Simulation summary

crystal, symmetry, functional, "absorption cross section per particle volume (C_abs/V) for a small sphere immersed in water, 400 to 700 nm [μm²/μm³]", "absorption cross section per particle volume (C_abs/V) for a small sphere immersed in water, 700 to 1350 nm [μm²/μm³]"
Zr₂Mg₂Y₃, Cmmm, DFT (r2SCAN), 17, 5.2
Hf₂PN, P6₃/mmc, DFT (r2SCAN), 14, 4.7
CaCo2BP, I4mm, DFT (r2SCAN), 20, 5.9
IrSr₃Ba, Cmcm, r2SCAN+rVV10, 37, 9.8
CoV₁₂Si₃, Pmmm, DFT (r2SCAN), 11, 3.0
Au₂Pd₈Ge, C2/m, DFT (r2SCAN), 18, 3.9
InCuNiNb, F4̄3m, DFT (r2SCAN), 11, 5.3
Ti2NbIn, P4/mmm, DFT (r2SCAN), 12, 5.2